Simulation summary

formula, functional, remark, result
TiHBr3(ads) → TiBr3(ads) + H(ads) on Al-terminated γ-TiAl(110), rev-vdW-DF2, -, "dTS(Ti-H), breaking bond 2.99 Å; ν‡ (magnitude of the imaginary frequency, fixed slab) 23 cm⁻¹; net QTAIM charge on the adsorbate in the transition state -1.69 e; E_ZPE(TS) − E_ZPE(IS) -0.03 eV"
elementary step TiH(NH)* → Ti(NH)* + H* at the N/Ti-terminated (100) surface of TiN, rev-vdW-DF2, -, "dTS(Ti-H), breaking bond 3.61 Å; ν‡ (magnitude of the imaginary frequency, fixed slab) 436 cm⁻¹; net QTAIM charge on the adsorbate in the transition state -0.41 e; E_ZPE(TS) − E_ZPE(IS) -0.09 eV"
TiHBr3* + H* → TiBr3* + H2* on Al-terminated Al3Ti(110), rev-vdW-DF2, "the saddle is only one stage's, and another may be higher; DFT didn't follow the whole path", "dTS(Ti-H), breaking bond 1.81 Å; r‡(H–H), forming bond 1.24 Å; ν‡ (magnitude of the imaginary frequency, fixed slab) 648 cm⁻¹; net QTAIM charge on the adsorbate in the transition state -1.56 e; E_ZPE(TS) − E_ZPE(IS) -0.05 eV"